DFT results

fluorinated bixbyite Y$_2$O$_3$(111) with 3.1 F/nm², reaction Y* + 3 F* + SiCl4(g) → Y vacancy + YF2Cl(g) + SiFCl3(g) at a top Y atom (originally bonded to 3 O and 3 F), surface unit cell of 1.94 nm² / rev-vdW-DF2//r²SCAN+rVV10 (remark: r2SCAN+rVV10 missed its lab check on which materials etch) / ΔE$_{overall}$ per atom removed 7.45 eV
fluorinated wurtzite ZnO(10-10), with 11.9 F per nm², reaction Zn* + 2 F* + 2 Hhfac(g) → Zn vacancy + Zn(hfac)2(g) + 2 HF(g) at a top Zn atom (originally bonded to 4 F and 1 O), 1.34 nm² cell / RPBE//r²SCAN+rVV10 (remark: r2SCAN+rVV10 missed its lab check on which materials etch; a structure isn't fully relaxed; the surface is metastable, as it has a lower form) / ΔE$_{overall}$ per atom removed 0.69 eV
fluorinated (0001)-oriented alpha-phase Al$_2$O$_3$, fluorine areal density 15.3×10¹⁴ cm⁻², reaction Al* + 3 F* + HCl(g) → Al vacancy + AlF2Cl(g) + HF(g) at a top Al atom (originally bonded to 3 O and 3 F), surface unit cell of 1.37 nm² / rev-vdW-DF2//r²SCAN+rVV10 (remark: r2SCAN+rVV10 missed its lab check on which materials etch) / ΔE$_{overall}$ per atom removed 4.24 eV
bulk CuCl (F-43m), etch reaction CuCl(s) + NH3(g) → Cu(NH2)(g) + HCl(g) / ωB97M-V//r²SCAN+rVV10 (remark: only r2SCAN+rVV10 has a lab check's verdict) / ΔE$_{overall}$ per atom removed 3.86 eV
chlorinated monoclinic HfO$_2$(-111) surface at a Cl coverage of 9.2 nm⁻², reaction Hf* + 4 Cl* + 3 CH4(g) → Hf vacancy + HfCl(CH3)3(g) + 3 HCl(g) at a top Hf atom (originally bonded to 4 O and 3 Cl), surface unit cell of 1.31 nm² / r²SCAN+rVV10 (remark: this method missed its lab check on which materials etch; includes the strain of a crowded layer; may include a rearrangement of the surface) / ΔE$_{overall}$ per atom removed 8.17 eV
β-phase ZrF$_4$(-111), reaction Zr* + 4 F* + 2 Si(CH3)3(OCH3)(g) → Zr vacancy + ZrF2(OCH3)2(g) + 2 SiF(CH3)3(g) at a top Zr atom (originally bonded to 6 F), surface unit cell of 1.80 nm² / r²SCAN+rVV10 (remark: this method missed its lab check on which materials etch) / ΔE$_{overall}$ per atom removed 2.49 eV
adsorbate-free rutile-type TiO$_2$(110), reaction Ti* + 4 HCOOH(g) → Ti vacancy holding 4 H + Ti(HCOO)4(g) at a top Ti atom (originally bonded to 5 O), surface unit cell of 1.15 nm² / ωB97M-V//r²SCAN+rVV10 (remark: r2SCAN+rVV10 missed its lab check on which materials etch; sensitive to the slab's thickness) / ΔE$_{overall}$ per atom removed -0.91 eV
NiF$_2$(s) (P42/mnm), etch reaction NiF2(s) + CH4(g) → NiF(CH3)(g) + HF(g) / rev-vdW-DF2//r²SCAN+rVV10 (remark: only r2SCAN+rVV10 has a lab check's verdict) / ΔE$_{overall}$ per atom removed 3.75 eV
fivefold site of GaF$_3$(01-12), reaction Ga* + 3 F* + HI(g) → Ga vacancy + GaF2I(g) + HF(g) at a top Ga atom (originally bonded to 5 F), surface unit cell of 2.01 nm² / HSE06-D3(BJ)//r²SCAN+rVV10 (remark: r2SCAN+rVV10 missed its lab check on which materials etch) / ΔE$_{overall}$ per atom removed 3.51 eV
HfF$_4$(s) (C2/c), etch reaction HfF4(s) + 3 HCl(g) → HfFCl3(g) + 3 HF(g) / r²SCAN+rVV10 / ΔE$_{overall}$ per atom removed 3.29 eV
bulk NiCl2 (R-3m), etch reaction NiCl2(s) + 2 pyridine(g) → NiCl2(py)2(g) (py = pyridine) / HSE06-D3(BJ)//r²SCAN+rVV10 (remark: only r2SCAN+rVV10 has a lab check's verdict; a structure isn't fully relaxed; another spin state is close in energy) / ΔE$_{overall}$ per atom removed -0.08 eV
LaF$_3$(0001) surface, reaction La* + 3 F* + 2 Hhfac(g) → La vacancy + LaF(hfac)2(g) + 2 HF(g) at a top La atom (originally bonded to 9 F), surface unit cell of 1.33 nm² / HSE06-D3(BJ)//r²SCAN+rVV10 (remark: r2SCAN+rVV10 missed its lab check on which materials etch) / ΔE$_{overall}$ per atom removed 4.86 eV
YF$_3$(s) (Pnma), etch reaction YF3(s) + 3 Hacac(g) → Y(acac)3(g) + 3 HF(g) / rev-vdW-DF2//r²SCAN+rVV10 (remark: only r2SCAN+rVV10 has a lab check's verdict) / ΔE$_{overall}$ per atom removed 3.00 eV
fivefold site of ScF$_3$(100), reaction Sc* + 3 F* + 3 H(Me2amd)(g) → Sc vacancy + Sc(Me2amd)3(g) + 3 HF(g) (Me2amd = N,N'-dimethylacetamidinate) at a top Sc atom (originally bonded to 5 F), surface unit cell of 1.62 nm² / r²SCAN+rVV10 (remark: this method missed its lab check on which materials etch; the vacancy's form may be peculiar to r2SCAN+rVV10) / ΔE$_{overall}$ per atom removed 6.49 eV
adsorbate-free NiO(100), reaction Ni* + 2 HCOOH(g) → Ni vacancy holding 2 H + Ni(HCOO)2(g) at a top Ni atom (originally bonded to 5 O), surface unit cell of 1.38 nm² / r²SCAN+rVV10 (remark: this method missed its lab check on which materials etch; another spin state is close in energy) / ΔE$_{overall}$ per atom removed 1.03 eV
amorphous HfOF2, reaction Hf* + 4 F* + 3 CH4(g) → Hf vacancy + HfF(CH3)3(g) + 3 HF(g) at a top Hf atom (originally bonded to 6 F), 1.39 nm² cell / rev-vdW-DF2//r²SCAN+rVV10 (remark: r2SCAN+rVV10 missed its lab check on which materials etch; one site of one small amorphous model) / ΔE$_{overall}$ per atom removed 9.31 eV